DFT-PBEsol gives In2Ga3PAs4 (R3m) a lattice parameter a of 4.096 Å, a length of lattice vector c of 50.25 Å, a mass density of 5.251 g/cm3 and a nearest-neighbor distance averaged over all atoms of 2.458 Å. RPBE+D3 predicts that InSbCl3I3 (P3) has an effective mass of electrons of 0.78 m0. DFT-PBEsol gives NiAs-type platinum monobismuthide (remark: doubtful) a mean density of states in a window of roughly ±0.2 eV centred on E_F of 0.477 states/eV per atom. DFT (LDA) gives monoclinic GeN4Si2 (P21/m, no. 11) a calculated energy band gap of 3.66 eV. PET-OMat-S (machine-learned potential) gives CuZr (Pm-3m) (+1.5% biaxial strain in the (111) plane) a wavenumber of the lowest-lying optical phonon at the Brillouin zone centre (negative if imaginary) of 144.0 cm^-1. Tersoff (force field) gives zinc-blende gallium mononitride (F-43m, no. 216) (+1.6% uniaxial strain parallel to [001]) a strain energy of 1.475 meV per atom and a uniaxial stress (tension positive) of 2.629 GPa. DFT-PBEsol gives WMoS6 (P4/mmm) a mass density of 3.938 g/cm3, a nearest-neighbor distance averaged over all atoms of 2.315 Å, a lattice parameter a of 4.633 Å, a length of lattice vector c of 9.274 Å and a mean bond length between the Mo site and its 6 nearest neighbours of 2.320 Å. DFT-PBE predicts that tetragonal AlCdTe4Tl (I-4, no. 82) has a harmonic average of the effective mass of holes over crystal directions of 0.185 m0.